Computed values

| Compound | Case | Functional | Remark | Difference in gas-referenced transition-state energy between the covered and clean surfaces (covered − clean) [eV] |
|---|---|---|---|---|
| the reaction Ru(chd)(CO)3* → Ru(chd)(CO)2* + CO* on Ru(10-15) precovered with 5.9 CO per nm² | 1.69 nm² cell, chd: 1,3-cyclohexadiene | r2SCAN+rVV10//rev-vdW-DF2 | the same calculation in rev-vdW-DF2 missed its lab check on clean surfaces' barriers; the clean surface was searched harder than the layer; it binds differently on the clean surface | 0.39 |
| the reaction Rh(acac)(cod)* → Rh(acac)* + cod* on Rh(211) precovered with 7.3 CO per nm² | 1.78 nm² cell, acac: acetylacetonate, cod: 1,5-cyclooctadiene | optB88-vdW//rev-vdW-DF2 | the same calculation in rev-vdW-DF2 missed its lab check on clean surfaces' barriers; the clean surface was searched harder than the layer; DFT didn't follow the whole path; it binds differently on the clean surface | 3.63 |
| surface reaction SiH2I2_ad → SiH2I_ad + I_ad on Si-terminated TaSi2(10-12) in the presence of 7.9 coadsorbed Br per nm² | simulation cell of 1.53 nm² in the surface plane | optB88-vdW//rev-vdW-DF2 | the same calculation in rev-vdW-DF2 missed its lab check on clean surfaces' barriers; the layer has a lower arrangement that the search missed; the surface itself rearranges; the layer rearranges into a higher form than its reference, and a lower one may exist; may include a further rebuilding of the surface; only an estimate, as no saddle converged; it binds differently on the clean surface | 2.90 |
| reaction HI* → H* + I* on Mo(110) precovered with 2.3 acac per nm² | 1.75 nm² cell, acac: acetylacetonate | r2SCAN+rVV10//rev-vdW-DF2 | the same calculation in rev-vdW-DF2 missed its lab check on clean surfaces' barriers; the layer has a lower arrangement that the search missed; the clean surface was searched harder than the layer; the saddle is mainly another motion than the bond's breaking; the clean surface's cell may differ in width; the clean surface's value is doubtful | 0.82 |
| HCHO* → CH2* + O* on acac-precovered Ir(111) (3.1 acac/nm²) | 1.61 nm² cell, acac: acetylacetonate | rev-vdW-DF2 | this method missed its lab check on clean surfaces' barriers; the layer has a lower arrangement that the search missed; the barrier may be too high, as the path starts above the reactants' lowest state; the search may have missed a lower arrangement of the layer; the clean surface's cell may differ in width | 0.76 |
| the reaction Ni(Me-amd)2* → Ni(Me-amd)* + Me-amd* on Al/Ni-terminated NiAl(110) precovered with 21.9 Ni per nm² | 1.64 nm² cell, Me-amd: N,N'-dimethylacetamidinate | optB88-vdW//rev-vdW-DF2 | the same calculation in rev-vdW-DF2 missed its lab check on clean surfaces' barriers; DFT didn't follow the whole path; it binds differently on the clean surface | -1.10 |
| the reaction SiH3N(CH3)2* → N(CH3)2* + SiH3* on Si-terminated PtSi(011) (axes b < a < c) precovered with 3.8 PF3 per nm² | 1.58 nm² cell | r2SCAN+rVV10//rev-vdW-DF2 | the same calculation in rev-vdW-DF2 missed its lab check on clean surfaces' barriers; the barrier may be far too high, as the path may not begin at the reactant's lowest pose; counts from the reactant's rearranged layer; the top may be too high, as its layer is in a higher form than the reactant's | 0.55 |
| surface step TaF5* + H* → TaF4* + HF* on the Al-terminated Al3Ta(110) surface carrying 17.2 preadsorbed H per nm² | simulation cell of 1.4 nm² in the surface plane | rev-vdW-DF2 | this method missed its lab check on clean surfaces' barriers; the barrier may be too high, as the path starts above the reactants' lowest state; the surface itself rearranges; the layer rearranges into a higher form than its reference, and a lower one may exist; the search may have missed a lower arrangement of the layer; may include a further rebuilding of the surface; only an estimate, as no saddle converged; it binds differently on the clean surface | 3.08 |